Computed values

compound  symmetry  method  remark  enthalpy of mixing ΔH$_{mix}$ from the P$\bar{3}$m1 end members Zr$_2$S and Hf$_2$S [meV atom⁻¹]
Hf3ZrS2  P-3m1  r2SCAN+SOC  doubtful: it includes the strain energy of another functional's geometry  2.784